Simulation summary

nickel germanate (space group Fd$\bar{3}$m), neutral O vacancy, 28-site supercell by r2SCAN+rVV10 → net spin magnetisation per cell 16 μ_B, largest atomic spin magnetic moment 1.656 μ_B
GeSi5 (space group P-3m1), Bi substituting for Ge, 1 in 8 by RPBE (remark: doubtful) → net spin magnetisation per cell 0.000 μ_B, largest atomic spin magnetic moment 0.000 μ_B